Computed values

When MoZr2 (C2/m) is calculated with DFT (r2SCAN), the CIELAB lightness L* is 78, the a* is -1, the b* coordinate in CIELAB colour space is 0.00 and the CIELAB chroma C* is 1. When AlAg2Mg3 (P4/mmm) is calculated with DFT (r2SCAN), the CIELAB lightness L* is 94, the a* is 0.00, the b* coordinate in CIELAB colour space is 2 and the CIELAB chroma C* is 2.